| Crystal | Symmetry | System | Method | Result |
|---|---|---|---|---|
| AlScGe | #63 | - | r2SCAN-L | enthalpy of formation -0.59 eV/atom |
| Al<sub>4</sub>Pt | #166 | in the NiAl<sub>4</sub> lattice | HISS | lowest optical phonon frequency at Γ (imaginary shown as negative) 101.3 cm-1 |